Simulation summary

At the the study of a defect in DD-RSH-CAM (with r2SCAN+rVV10's lattice and size correction) level, interstitial H in Ca2GaSbO6 (R3) shows a formation energy of interstitial H⁺ at the valence-band top, from H2 gas, by DD-RSH-CAM of -3.66 eV.

At the the study of a defect in DD-RSH-CAM (with r2SCAN's lattice and size correction) level, interstitial H in InGa3O6 (P-1) shows a formation energy of interstitial H⁺ at the valence-band top, from H2 gas, by DD-RSH-CAM of -3.53 eV.